First-principles data

LAK on r²SCAN geometries run on low-density a-InGaZnO4 model with ρ = 5.24 g·cm⁻³, Ga atom (bonded to 4 O; 3.45 Å from the defect) at interstitial H (charge -1; as H on metal; nearest metals In at 1.7 Å, Ga at 2.7 Å, Zn at 3.0 Å, Zn at 3.3 Å and Ga at 3.5 Å) (remark: such values missed their lab check; a learned potential made the glass; usually not the lowest form at this charge) finished: ⁷¹Ga quadrupolar coupling constant C_Q = 16.6 MHz
r²SCAN run on non-crystalline Ga2O3, Ga atom (bonded to 5 O; 2.69 Å from the defect) at interstitial H (charge +1; as a hydroxyl; nearest metals Ga at 2.3 Å, Ga at 2.4 Å, Ga at 2.5 Å, Ga at 2.7 Å and Ga at 3.1 Å) (remark: such values missed their lab check; a learned potential made the glass) finished: ⁷¹Ga quadrupolar coupling constant C_Q = -17.0 MHz, quadrupolar asymmetry = 0.78
r²SCAN run on amorphous In-Ga-Zn-O (In:Ga:Zn = 1:3:2), Ga atom (with a share of the trapped electrons; neighbours O at 1.83, 1.90 and 1.99 Å; nearest metal In at 2.57 Å; 2.92 Å from the defect) at interstitial H (charge -1; as a hydroxyl; nearest metals Zn at 2.4 Å, Zn at 2.5 Å, Zn at 2.8 Å, In at 2.9 Å and Ga at 2.9 Å) (remark: such values missed their lab check; a learned potential made the glass; metals trap two of the electrons, and in HSE06 such forms are almost never as stable as charge +1; the sign means little, as η is near 1) finished: ⁷¹Ga quadrupolar coupling constant C_Q = -23.3 MHz, quadrupolar asymmetry = 1
HSE06 on r²SCAN geometries run on Ga-Zn-O in the amorphous phase (Ga:Zn at. ratio 5:1), Ga atom (neighbours O at 1.76, 1.84 and 1.86 Å; H at 1.62 Å; nearest metal Ga at 2.95 Å; 1.62 Å from the defect) at an O vacancy holding one H (charge +1; as H on metal; the missing O was bonded to 3 Ga; nearest metals Ga at 1.7 Å, Ga at 1.8 Å, Ga at 2.2 Å, Ga at 3.5 Å and Ga at 3.5 Å) (remark: such values missed their lab check; a learned potential made the glass) finished: ⁷¹Ga quadrupolar coupling constant C_Q = -27.5 MHz, quadrupolar asymmetry = 0.35
HSE06 on r²SCAN geometries run on amorphous In-Ga-Zn-O (In:Ga:Zn = 2:2:1), Ga atom (bonded to 5 O; 3.63 Å from the defect) at interstitial H (charge -1; as H on metal; nearest metals Ga at 1.7 Å, Zn at 1.7 Å, In at 3.0 Å, Ga at 3.0 Å and In at 3.2 Å) (remark: such values missed their lab check; a learned potential made the glass; usually not the lowest form at this charge; includes a lasting rearrangement of the glass) finished: ⁷¹Ga quadrupolar coupling constant C_Q = 17.1 MHz
r²SCAN run on amorphous In-Ga-Zn-O (In:Ga:Zn = 2:1:1), Ga atom (neighbours O at 1.81, 1.90 and 1.96 Å; H at 1.62 Å; nearest metal In at 2.99 Å; 1.62 Å from the defect) at an O vacancy holding one H (charge +1; as H on metal; the missing O was bonded to 1 In and 2 Ga; nearest metals Ga at 1.8 Å, In at 2.0 Å, Ga at 2.7 Å, Zn at 3.2 Å and In at 3.3 Å) (remark: such values missed their lab check; a learned potential made the glass) finished: ⁷¹Ga quadrupolar coupling constant C_Q = -26.8 MHz, quadrupolar asymmetry = 0.51
LAK on r²SCAN geometries run on Ga-Zn-O in the amorphous phase (Ga:Zn at. ratio 1:2), Ga atom (bonded to 4 O; 3.68 Å from the defect) at an O vacancy holding two H (charge +2; as one H on metal and a hydroxyl; the missing O was bonded to 2 Ga and 1 Zn; nearest metals Ga at 1.8 Å, Ga at 1.9 Å, Zn at 2.3 Å, Zn at 2.7 Å and Zn at 3.6 Å) (remark: such values missed their lab check; a learned potential made the glass) finished: ⁷¹Ga quadrupolar coupling constant C_Q = 14.0 MHz
HSE06 on r²SCAN geometries run on amorphous In-Ga-Zn-O (In:Ga:Zn = 1:1:2), Ga atom (bonded to 4 O; 3.03 Å from the defect) at interstitial H (charge -1; as a hydroxyl; nearest metals Ga at 2.5 Å, Zn at 2.8 Å, In at 2.9 Å, Ga at 3.0 Å and Zn at 3.3 Å) (remark: such values missed their lab check; a learned potential made the glass; metals trap two of the electrons, and in HSE06 such forms are almost never as stable as charge +1; includes a lasting rearrangement of the glass) finished: ⁷¹Ga quadrupolar coupling constant C_Q = -13.7 MHz
r²SCAN run on amorphous In-Ga oxide (In:Ga = 3:1), Ga atom (neighbours O at 1.80, 1.85 and 1.88 Å; H at 1.58 Å; nearest metal In at 2.99 Å; 1.58 Å from the defect) at an O vacancy holding one H (charge -1; as H on metal; the missing O was bonded to 1 In and 2 Ga; nearest metals Ga at 1.8 Å, In at 2.0 Å, Ga at 2.7 Å, Ga at 3.0 Å and Ga at 3.5 Å) (remark: such values missed their lab check; a learned potential made the glass; it may ionize in a larger cell; metals trap two of the electrons, and in HSE06 such forms are almost never as stable as charge +1) finished: ⁷¹Ga quadrupolar coupling constant C_Q = 14.5 MHz, quadrupolar asymmetry = 0.65
HSE06 on r²SCAN geometries run on amorphous In-Ga-Zn-O (In:Ga:Zn = 1:3:6), Ga atom (bonded to 4 O; 3.20 Å from the defect) at an O vacancy (charge 0; the missing O was bonded to 1 In, 2 Ga and 1 Zn; nearest metals Ga at 1.7 Å, Ga at 1.7 Å, Zn at 1.8 Å, In at 2.7 Å and Ga at 3.2 Å) (remark: such values missed their lab check; a learned potential made the glass) finished: ⁷¹Ga quadrupolar coupling constant C_Q = 8.8 MHz
r²SCAN run on amorphous In-Ga-Zn-O (In:Ga:Zn = 3:2:1), Ga atom (bonded to 4 O; 3.42 Å from the defect) at interstitial H (charge -1; as H on metal; nearest metals Zn at 1.8 Å, In at 1.9 Å, Ga at 2.9 Å, Zn at 3.1 Å and In at 3.1 Å) (remark: such values missed their lab check; a learned potential made the glass; usually not the lowest form at this charge) finished: ⁷¹Ga quadrupolar coupling constant C_Q = -21.1 MHz, quadrupolar asymmetry = 0.72
LAK on r²SCAN geometries run on Ga-Zn-O in the amorphous phase (Ga:Zn at. ratio 1:1), Ga atom (bonded to 4 O; 3.09 Å from the defect) at an O vacancy holding two H (charge +2; as one H on metal and a hydroxyl; the missing O was bonded to 2 Ga and 2 Zn; nearest metals Ga at 1.8 Å, Zn at 2.6 Å, Zn at 2.9 Å, Ga at 3.0 Å and Zn at 3.1 Å) (remark: such values missed their lab check; a learned potential made the glass) finished: ⁷¹Ga quadrupolar coupling constant C_Q = -13.6 MHz
LAK on r²SCAN geometries run on amorphous In-Ga-Zn-O (In:Ga:Zn = 1:2:1), Ga atom (bonded to 4 O at 1.82 to 1.86 Å), undefected host, quenched structure no. 2 (remark: such values missed their lab check; a learned potential made the glass) finished: ⁷¹Ga quadrupolar coupling constant C_Q = -15.0 MHz
LAK on r²SCAN geometries run on amorphous In-Ga oxide (In:Ga = 1:2), Ga atom (bonded to 6 O; 3.97 Å from the defect) at interstitial H (charge -1; as H on metal; nearest metals In at 1.8 Å, Ga at 2.1 Å, Ga at 3.1 Å, Ga at 3.4 Å and Ga at 3.7 Å) (remark: such values missed their lab check; a learned potential made the glass; usually not the lowest form at this charge) finished: ⁷¹Ga quadrupolar coupling constant C_Q = 13.3 MHz
LAK on r²SCAN geometries run on In-Ga-O in the amorphous phase (In:Ga at. ratio 1:5), Ga atom (bonded to 4 O; 3.08 Å from the defect) at interstitial H (charge +1; as a hydroxyl; nearest metals Ga at 2.5 Å, Ga at 2.5 Å, Ga at 2.7 Å, Ga at 2.8 Å and Ga at 3.1 Å) (remark: such values missed their lab check; a learned potential made the glass) finished: ⁷¹Ga quadrupolar coupling constant C_Q = -15.7 MHz
r²SCAN run on amorphous In-Ga oxide (In:Ga = 1:1), Ga atom (bonded to 4 O; 3.69 Å from the defect) at an O vacancy holding one H (charge +1; as H on metal; the missing O was bonded to 3 In; nearest metals In at 2.0 Å, In at 2.1 Å, In at 2.5 Å, Ga at 3.2 Å and In at 3.5 Å) (remark: such values missed their lab check; a learned potential made the glass) finished: ⁷¹Ga quadrupolar coupling constant C_Q = 21.0 MHz, quadrupolar asymmetry = 0.28
r²SCAN run on amorphous In-Ga-Zn oxide (In:Ga:Zn = 1:4:1), Ga atom (bonded to 4 O and 1 H; to 5 O without the defect; 1.97 Å from the defect) at an O vacancy holding one H (charge +1; as H on metal; the missing O was bonded to 3 Ga; nearest metals Ga at 1.8 Å, Ga at 2.0 Å, Ga at 2.2 Å, Ga at 3.1 Å and Zn at 3.1 Å) (remark: such values missed their lab check; a learned potential made the glass) finished: ⁷¹Ga quadrupolar coupling constant C_Q = 19.7 MHz, quadrupolar asymmetry = 0.80